Computed values

compound  case  functional  remark  result
bare a-InGaZnO4 surface  intact adsorbed SiMe3(NMe2), coverage 0.86 per nm²  r2SCAN on r2SCAN+rVV10 geometries  one small patch, and a learned potential made the glass  change in vacuum level on adsorption (after minus before) -1.21 eV
amorphous SiO2 with 4.1 OH/nm²  reaction O-H* + RuO4 → O-RuO3(OH)* at a full inhibitor layer of HCOOH (bound by HCOOH + OH* → CHO2* + H2O; 4.1 per nm²), less one molecule per cell,, 1.45 nm² cell, gas at 10 Pa  transition-state theory on optB88-vdW//r2SCAN+rVV10  not checked against measurements; one patch of a glass that a learned potential made; the product can fall back, so it assumes a further step that takes 1 s; the slab has a lower form; with estimated vibrations  log10 of the site-normalised net rate (s⁻¹) at 150 °C, parallel reactions not considered -23.0; log10 of the site-normalised net rate (s⁻¹) at 250 °C, parallel reactions not considered -21.0; log10 of the site-normalised net rate (s⁻¹) at 350 °C, parallel reactions not considered -19.5